Calculated properties

compound; symmetry; system; theory; remark; surface energy [J/m²]
Rh2AuSn4; No. 166; (10-14) surface plane; r²SCAN; -; 0.9
Ta2Mo5; R-3m; (11-23) surface; r²SCAN; -; 3.4
CrTiNbO6; P42nm; (101) surface; r²SCAN+U+rVV10; -; 1.8
Cd2SeS; No. 156; (10-10) surface plane; r²SCAN; -; 0.4
K3I2Br; No. 164; (10-11) surface plane; r²SCAN+rVV10; -; 0.2
dizirconium silicide; No. 140; (1 1 2) surface plane; r²SCAN; -; 2.1
Cd2In2O5; No. 160; (01-15) surface plane; r²SCAN; -; 1.0
SrGaGeH; No. 156; (01-12) surface plane; r²SCAN; may be polar; 0.9
TiTa8; No. 139; (3 0 1) surface plane; r²SCAN; -; 2.5
Y2HgTl; No. 225; (3 3 1) surface plane; r²SCAN; -; 1.0
MgNiSiO4; No. 74; (1 1 2) surface plane; r²SCAN+U; -; 1.9
Zn4SeS3; No. 215; (1 1 0) surface plane; r²SCAN; -; 0.5